compound; space group; system; theory; remark; result
WC; P-6m2; In on C's site, rich limits set by the pure elements or spontaneous vacancies, ignoring other compounds; RPBE on r2SCAN geometries; not checked against measurements; "In impurity formation energy in the W-rich limit, referenced to bulk In 10.42 eV; In impurity formation energy in the C-rich limit, referenced to bulk In 10.83 eV"
TiSi2; Cmcm, No. 63; Pd_Ti, chemical potentials bounded by the elemental phases or spontaneous vacancy formation, competing compounds not considered; RPBE on r2SCAN geometries; not checked against measurements; "Pd impurity formation energy in the Ti-rich limit, referenced to bulk Pd 2.18 eV; Pd impurity formation energy in the Si-rich limit, referenced to bulk Pd 0.81 eV"
Al3Ni2; P-3m1, No. 164; Fe_Ni, chemical potentials bounded by the elemental phases or spontaneous vacancy formation, competing compounds not considered; RPBE on r2SCAN geometries; not checked against measurements; "Fe impurity formation energy in the Ni-rich limit, referenced to bulk Fe 1.15 eV; Fe impurity formation energy in the Al-rich limit, referenced to bulk Fe -0.34 eV"
additional magnesium atom in the amorphous La2Si2O7 matrix; -; charge 0 e, most stable site in each amorphous cell, cell-averaged; r2SCAN+rVV10 on r2SCAN geometries; "not checked against measurements; a learned potential made the glass; the glass settled further in some cells"; "solution energy with bulk magnesium as the reference state -0.76 eV; solution energy referenced to the isolated Mg atom -2.58 eV"
extra Fe atom in fluorosilicate glass (SiOF) with 7% F; -; total charge +2, E_F halfway between the band edges, sample mean over cells with the metal at each cell's lowest-energy site; r2SCAN meta-GGA; "not checked against measurements; the glass is a bond-switching model"; "solution energy with bulk iron as the reference state 3.77 eV; solution energy referenced to the isolated Fe atom -0.85 eV"
additional molybdenum atom in the amorphous CaMgSi2O6 matrix; -; total charge +4, E_F halfway between the band edges, sample mean over cells with the metal at each cell's lowest-energy site; r2SCAN+rVV10 on r2SCAN geometries; "not checked against measurements; a learned potential made the glass"; "solution energy with bulk molybdenum as the reference state 2.48 eV; solution energy referenced to the isolated Mo atom -3.51 eV"
WN; Pm-3m, No. 221; Cr_i; optB86b-vdW on r2SCAN geometries; not checked against measurements; E_sol(Cr) vs. bulk Cr -0.54 eV
MoP; P-6m2, No. 187; Ti_i; RPBE on r2SCAN geometries; not checked against measurements; E_sol(Ti) vs. bulk Ti 5.46 eV